{"formula": "CuAu-type PtNi", "xc": "PBEsol+DMFT", "long-time d-shell moment in the paramagnet (maximum over sites) [Bohr magnetons]": 0.313, "instantaneous d-shell moment (maximum over sites) [Bohr magnetons]": 1.064, "quasiparticle mass renormalization": 1.605}
{"formula": "Ta3RhCo4Ir4 intermetallic", "sg": "P2/m, #10", "xc": "PBEsol+DMFT", "long-time d-shell moment in the paramagnet (maximum over sites) [Bohr magnetons]": 0.268, "instantaneous d-shell moment (maximum over sites) [Bohr magnetons]": 1.483, "quasiparticle mass renormalization": 1.345}
{"formula": "V3Ag2", "sg": "I4/mmm", "xc": "PBEsol+DMFT", "long-time d-shell moment in the paramagnet (maximum over sites) [Bohr magnetons]": 0.303, "instantaneous d-shell moment (maximum over sites) [Bohr magnetons]": 1.990, "quasiparticle mass renormalization": 1.294}
{"formula": "Fe6TlSn intermetallic", "sg": "P4/mmm, #123", "case": "same cell size and shape as Fe6AlSn", "xc": "PBEsol+DMFT", "long-time d-shell moment in the paramagnet (maximum over sites) [Bohr magnetons]": 2.388, "instantaneous d-shell moment (maximum over sites) [Bohr magnetons]": 2.637}
{"formula": "MoTi3CN", "sg": "Amm2, #38", "xc": "PBEsol+DMFT", "long-time d-shell moment in the paramagnet (maximum over sites) [Bohr magnetons]": 0.121, "instantaneous d-shell moment (maximum over sites) [Bohr magnetons]": 1.756, "quasiparticle mass renormalization": 1.170}
{"formula": "1T-NbSe2", "sg": "P-3m1", "case": "+2.4% uniaxial strain along [1-100]", "xc": "PBEsol+DMFT", "long-time d-shell moment in the paramagnet (maximum over sites) [Bohr magnetons]": 0.184, "instantaneous d-shell moment (maximum over sites) [Bohr magnetons]": 1.708, "quasiparticle mass renormalization": 1.134}
{"formula": "NdPd2Ge2", "sg": "I4/mmm", "xc": "PBEsol+DMFT", "long-time d-shell moment in the paramagnet (maximum over sites) [Bohr magnetons]": 0.018, "instantaneous d-shell moment (maximum over sites) [Bohr magnetons]": 0.754, "quasiparticle mass renormalization": 1.015}
{"formula": "TiGe2 (titanium digermanide)", "sg": "I4/mmm, #139", "xc": "PBEsol+DMFT", "long-time d-shell moment in the paramagnet (maximum over sites) [Bohr magnetons]": 0.215, "instantaneous d-shell moment (maximum over sites) [Bohr magnetons]": 1.649, "quasiparticle mass renormalization": 1.156}
{"formula": "Cr3S4", "sg": "R-3", "xc": "PBEsol+DMFT", "long-time d-shell moment in the paramagnet (maximum over sites) [Bohr magnetons]": 0.391, "instantaneous d-shell moment (maximum over sites) [Bohr magnetons]": 2.009, "quasiparticle mass renormalization": 1.340}
{"formula": "Mg2In3MnS8 (magnesium indium manganese sulfide)", "sg": "R-3m, #166", "xc": "PBEsol+DMFT", "long-time d-shell moment in the paramagnet (maximum over sites) [Bohr magnetons]": 3.992, "instantaneous d-shell moment (maximum over sites) [Bohr magnetons]": 4.114}
{"formula": "MnB (manganese monoboride)", "sg": "Cmcm, #63", "case": "-1.6% (010) biaxial strain", "xc": "PBEsol+DMFT", "long-time d-shell moment in the paramagnet (maximum over sites) [Bohr magnetons]": 0.987, "instantaneous d-shell moment (maximum over sites) [Bohr magnetons]": 2.106, "quasiparticle mass renormalization": 2.402}
{"formula": "TiMoZrHfO8", "sg": "P222, #16", "case": "uniaxial ε_[010] = +1.6%, ε_⊥ = 0", "xc": "PBEsol+DMFT", "long-time d-shell moment in the paramagnet (maximum over sites) [Bohr magnetons]": 1.776, "instantaneous d-shell moment (maximum over sites) [Bohr magnetons]": 2.134}